Calculated properties

Crystal & System & Method & Remark & Result \\
\hline
elementary step SiHI* → SiH* + I* on the Ru/Si-terminated (110) surface of RuSi in the CsCl structure type & - & r2SCAN+rVV10//rev-vdW-DF2 & not checked against measurements & energy change of the surface reaction, each species adsorbed on its own -0.30 eV \\
bare Ru(0001) slab & reaction Ru(EtCp)2 → C14H17Ru* + H* (by C-H scission; Ru(EtCp)2 = bis(ethylcyclopentadienyl)ruthenium) at a full inhibitor layer of benzenethiol (bound by PhSH → C6H5* + S* + ½ H2; 1.9 per nm²), 1.57 nm² supercell & r2SCAN+rVV10 & not checked against measurements; the inhibitors move aside, over an unknown barrier & energy change of reaction from isolated reactants to adsorbed products 0.83 eV \\
surface reaction CH$_3$NH$_2$_ads → CH$_2$NH$_2$_ads + H_ads on single-crystal Mo(321) & - & RPBE//rev-vdW-DF2 & not checked against measurements & energy change of the surface reaction, each species adsorbed on its own -0.58 eV \\
Ir(111) with 3.9 F per nm² on its terrace & etch step *IrF5 + *F → IrF6(g) (the Ir is an adatom, and takes F from the terrace), 1.02 nm² cell & RPBE//r2SCAN+rVV10 & not checked against measurements; the open-shell product is less sure & energy of reaction with the products at infinite separation 0.75 eV; ΔE$_{des}$ of the volatile product from its most stable adsorbed configuration located 0.78 eV \\
CCCCC(ads) → CCC(ads) + C2(ads) on Si-terminated t-MoSi$_2$(112) & - & rev-vdW-DF2 & not checked against measurements; the surface itself rearranges & energy change of the surface reaction, each species adsorbed on its own 0.82 eV \\
conversion of adsorbed N$_2$H$_4$ and adsorbed chlorine into adsorbed NH$_2$NH and adsorbed HCl on Cu(111) & - & RPBE//rev-vdW-DF2 & not checked against measurements & energy change of the surface reaction, each species adsorbed on its own 1.18 eV \\
surface reaction PtF$_6$(ads) + H(ads) → PtF$_5$(ads) + HF(ads) on Si-terminated PtSi(011) (lattice parameters b < a < c) & - & rev-vdW-DF2 & this method puts whole depositions too far uphill & energy change of the surface reaction, each species adsorbed on its own -0.28 eV \\
amorphous SiO$_2$ with a methylated surface, used as a model of SiOCH, having 2.8 Si-CH$_3$ and 1.4 OH per square nanometer & reaction [C2H3O2]* + Ru(acac)3 → acac* + [C2H3O2]Ru(acac)2 (Ru(acac)3 = tris(acetylacetonato)ruthenium) at a full inhibitor layer of acetic acid (bound by AcOH + OH* → C2H3O2* + H2O; 0.7 per nm²), 1.45 nm² supercell & HSE06-D3(BJ)//r2SCAN+rVV10 & not checked against measurements; one patch of a glass that a learned potential made; the slab may have a lower form & E(separated products) − E(separated reactants) 0.50 eV \\
SiCl$_2$N(CH$_3$)$_2$(a) → SiClN(CH$_3$)$_2$(a) + Cl(a) on the Si-terminated (111) face of CoSi$_2$ & - & RPBE//rev-vdW-DF2 & not checked against measurements & energy change of the surface reaction, each species adsorbed on its own 0.33 eV \\
Al(CH$_3$)$_3$Cl(a) → Al(CH$_3$)$_2$Cl(a) + CH$_3$(a) at the Al-terminated Al$_3$Ti(110) surface & - & RPBE//rev-vdW-DF2 & this method puts whole depositions too far uphill; an adsorbate has partly split & energy change of the surface reaction, each species adsorbed on its own -0.13 eV \\
hydrogen-terminated silicon (110) surface with one H atom on each topmost Si & reaction Si-H* + aniline → Si-NHPh* + H2, 1.25 nm² supercell & rev-vdW-DF2//r2SCAN+rVV10 & not checked against measurements & energy change of reaction from isolated reactants to adsorbed products -0.47 eV; E(separated products) − E(separated reactants) -0.41 eV; desorption energy E$_{des}$ of the gas-phase product 0.07 eV \\
reaction Ru(CH3C(O)CC(CH3)O)(acac)(CO)2* → Ru(acac)(CO)2* + CH3C(O)CC(CH3)O* on Al-terminated RuAl(100) & acac: acetylacetonate & rev-vdW-DF2 & this method puts whole depositions too far uphill; a bond is so stretched that an adsorbate may be little more than its pieces & energy change of the surface reaction, each species adsorbed on its own -1.30 eV \\
loss of one H atom from adsorbed SiH$_3$ to the Ni/Si-terminated NiSi(111) surface, leaving SiH$_2$* and H* & - & r2SCAN+rVV10//rev-vdW-DF2 & not checked against measurements & energy change of the surface reaction, each species adsorbed on its own -0.56 eV \\
bare Co(0001) slab & reaction Ru(tmm)(CO)3 → Ru(tmm)(CO)2* + CO* (Ru(tmm)(CO)3 = tricarbonyl(trimethylenemethane)ruthenium) at a full inhibitor layer of aniline (bound by aniline → C6H6N* + ½ H2; 2.0 per nm²), less one molecule per cell,, 1.47 nm² supercell & rev-vdW-DF2//r2SCAN+rVV10 & not checked against measurements & energy change of reaction from isolated reactants to adsorbed products -3.43 eV \\
TiN(111), with a full layer of O in the places of the next N, and H on one O in three & reaction O-H* + MoO2Br2 → O-MoOBr2(OH)*, 0.93 nm² cell & rev-vdW-DF2//r2SCAN+rVV10 & not checked against measurements & energy change of reaction from isolated reactants to adsorbed products -1.04 eV \\
amorphous HfO$_2$ with 6.7×10¹⁴ OH/cm² & reaction O-H* + HfCl4 → O-HfCl3* + HCl, 1.19 nm² supercell & ωB97M-V//r2SCAN+rVV10 & not checked against measurements; one patch of a glass that a learned potential made & energy change of reaction from isolated reactants to adsorbed products -1.85 eV; E(separated products) − E(separated reactants) -1.57 eV; desorption energy E$_{des}$ of the gas-phase product 0.28 eV \\